crystal & space group & functional & result \\
\hline
orthorhombic AuRh$_6$Hf$_5$ & Immm & r²SCAN & mean Bader atomic volume of hafnium 12.7 Å3; mean Bader atomic volume of rhodium 19.7 Å3; mean Bader atomic volume of gold 20.2 Å3 \\
trigonal AuNi$_2$Ti$_3$ & P$\bar{3}$m1 & r²SCAN & mean Bader atomic volume of titanium 10.5 Å3; mean Bader atomic volume of nickel 16.2 Å3; mean Bader atomic volume of gold 21.9 Å3 \\
tetragonal In$_2$ZnSc$_3$ & P4/mmm & r²SCAN & mean Bader atomic volume of scandium 13.2 Å3; mean Bader atomic volume of zinc 24.5 Å3; mean Bader atomic volume of indium 30.9 Å3 \\
tetragonal RhBa$_2$N & P4/mmm & r²SCAN+rVV10 & mean Bader atomic volume of barium 36.1 Å3; mean Bader atomic volume of rhodium 33.7 Å3; mean Bader atomic volume of nitrogen 12.8 Å3 \\
Y5AlS4 & I4/m & r²SCAN & mean Bader atomic volume of yttrium 16.1 Å3; mean Bader atomic volume of aluminum 32.9 Å3; mean Bader atomic volume of sulfur 27.8 Å3 \\
hexagonal InAu$_3$ & P6$_3$/mmc & r²SCAN & mean Bader atomic volume of gold 19.5 Å3; mean Bader atomic volume of indium 15.4 Å3 \\
Rb3KMo2O8 & P-3m1 & r²SCAN & mean Bader atomic volume of rubidium 27.3 Å3; mean Bader atomic volume of potassium 18.5 Å3; mean Bader atomic volume of molybdenum 11.2 Å3; mean Bader atomic volume of oxygen 19.7 Å3 \\
orthorhombic MoCs$_3$F$_8$ & Cmc2$_1$ & r²SCAN+U & mean Bader atomic volume of cesium 35.0 Å3; mean Bader atomic volume of molybdenum 9.0 Å3; mean Bader atomic volume of fluorine 15.7 Å3 \\
monoclinic Au$_2$LaCa & P2$_1$/m & r²SCAN & mean Bader atomic volume of calcium 14.8 Å3; mean Bader atomic volume of lanthanum 23.9 Å3; mean Bader atomic volume of gold 33.5 Å3 \\
tetragonal Zn$_9$AuPd$_2$ & P4/mmm & r²SCAN & mean Bader atomic volume of palladium 17.6 Å3; mean Bader atomic volume of gold 20.6 Å3; mean Bader atomic volume of zinc 12.7 Å3 \\
Rh2PtGe4 & C2/m & r²SCAN & mean Bader atomic volume of rhodium 16.8 Å3; mean Bader atomic volume of platinum 20.1 Å3; mean Bader atomic volume of germanium 15.3 Å3 \\
Na2Hf(PO4)2 & P-3 & r²SCAN & mean Bader atomic volume of sodium 9.5 Å3; mean Bader atomic volume of hafnium 9.9 Å3; mean Bader atomic volume of phosphorus 2.8 Å3; mean Bader atomic volume of oxygen 16.8 Å3 \\